compound  symmetry  case  measured  method  remark  result
Hf3Si2  P4/mbm  (100) surface, 14.0 Å film  -  PBEsol  -  work function 3.90 eV
Co3Ni3Cu  R3m  -  -  r²SCAN  -  density of states within about 0.4 eV of the Fermi energy 0.897 states/eV per atom; spin polarization near the Fermi level -68.36 %; maximum spin magnetic moment on a single atom 1.891 μB
Ca2RuIrSn4  Pm  -  -  MACE-MPA-0 (machine-learned potential)  -  mean atomic volume 22.7 Å3/atom
Hg4ZnSe4Te  Imm2  -  -  r²SCAN  -  a 4.345 Å; cell parameter along the b axis 4.371 Å; c 30.93 Å; mass density 7.412 g cm⁻³; mean nearest-neighbour (NN) spacing 2.643 Å; shortest interatomic distance 2.519 Å
HfFeNi4  R3m  -  -  PET-OMat-S (machine-learned potential)  -  mean atomic volume 12.6 Å3/atom
Ti3CrRu4  P4/mmm  -  -  HSE06  -  net magnetic moment μ 0.31 μB/atom
(001)-oriented PtS2 surface  Fd-3m  d_slab = 10.0 Å  bulk PtS2 (P-3m1): band gap = 0.95 eV (layer-type structure)  TPSS  -  computed energy band gap 0.47 eV
AlB2-type TiB2  P6/mmm  Sn substituting for Ti, 1 in 8  -  HSE06  -  substitution energy E_sub 8.25 eV
(10-11)-oriented Pd2Sn4Sb surface  R-3m  d_slab = 7.7 Å  -  r²SCAN  -  density of states within about 0.2 eV of the Fermi energy 0.481 states/eV per atom
MgCdZnTe3  C2  -  -  AM05  -  computed energy band gap 1.36 eV
Mg5In2Sn2  -  (001) film, about 12 Å thick (on the ordered crystal's own axes), with Al for the outermost In  -  HISS  doubtful  density of states within about 0.2 eV of the Fermi energy 0.315 states/eV per atom
Sc2InS  R-3m  Cl substituting for S, 1 in 7  -  r²SCAN  -  density of states within about 0.4 eV of the Fermi energy 0.461 states/eV per atom